CsTmCoS3 in Cmcm, at 600 K by r2SCAN+rVV10 -> 50% quantile of the κ_L-weighted phonon frequency distribution for a 100 nm grain size 58 cm⁻¹, 90% quantile of the κ_L-weighted phonon frequency distribution for a 100 nm grain size 129 cm⁻¹
Hg₂CdTe₃ in Cc, T = 300 K by r2SCAN+rVV10 -> 50% quantile of the κ_L-weighted phonon frequency distribution for a 100 nm grain size 25 cm⁻¹, 90% quantile of the κ_L-weighted phonon frequency distribution for a 100 nm grain size 74 cm⁻¹
CdSnGeAsP in P1, T = 600 K by r²SCAN -> 50% quantile of the κ_L-weighted phonon frequency distribution for a 100 nm grain size 51 cm⁻¹, 90% quantile of the κ_L-weighted phonon frequency distribution for a 100 nm grain size 101 cm⁻¹
BeCdSi₂P₄ in I4̄, T = 600 K by r²SCAN -> 50% quantile of the κ_L-weighted phonon frequency distribution for a 100 nm grain size 90 cm⁻¹, 90% quantile of the κ_L-weighted phonon frequency distribution for a 100 nm grain size 239 cm⁻¹
La₂Se₃ in Pnma, T = 300 K by r2SCAN+rVV10 -> 50% quantile of the κ_L-weighted phonon frequency distribution for a 100 nm grain size 60 cm⁻¹, 90% quantile of the κ_L-weighted phonon frequency distribution for a 100 nm grain size 127 cm⁻¹
BaTe₃ in P4̄2₁m, T = 300 K by r2SCAN+rVV10 -> 50% quantile of the κ_L-weighted phonon frequency distribution for a 100 nm grain size 38 cm⁻¹, 90% quantile of the κ_L-weighted phonon frequency distribution for a 100 nm grain size 81 cm⁻¹
Ba₄ZrAs₄ in P4₂/nmc, T = 300 K by r2SCAN+rVV10 -> 50% quantile of the κ_L-weighted phonon frequency distribution for a 100 nm grain size 37 cm⁻¹, 90% quantile of the κ_L-weighted phonon frequency distribution for a 100 nm grain size 85 cm⁻¹
BaPd₂O₃ in I4₁/amd, T = 300 K by r²SCAN -> 50% quantile of the κ_L-weighted phonon frequency distribution for a 100 nm grain size 159 cm⁻¹, 90% quantile of the κ_L-weighted phonon frequency distribution for a 100 nm grain size 312 cm⁻¹
FeVAsO₆ in P4₂nm, T = 300 K by r2SCAN+U -> 50% quantile of the κ_L-weighted phonon frequency distribution for a 100 nm grain size 133 cm⁻¹, 90% quantile of the κ_L-weighted phonon frequency distribution for a 100 nm grain size 296 cm⁻¹
Ca₃SeS₂ in P3̄m1, T = 300 K by r²SCAN -> 50% quantile of the κ_L-weighted phonon frequency distribution for a 100 nm grain size 114 cm⁻¹, 90% quantile of the κ_L-weighted phonon frequency distribution for a 100 nm grain size 201 cm⁻¹
ScInIrO₆ in P3̄1c, T = 600 K by r²SCAN -> 50% quantile of the κ_L-weighted phonon frequency distribution for a 100 nm grain size 71 cm⁻¹, 90% quantile of the κ_L-weighted phonon frequency distribution for a 100 nm grain size 220 cm⁻¹
BiMgRuO6 in P-31c, at 300 K by r²SCAN -> 50% quantile of the κ_L-weighted phonon frequency distribution for a 100 nm grain size 82 cm⁻¹, 90% quantile of the κ_L-weighted phonon frequency distribution for a 100 nm grain size 231 cm⁻¹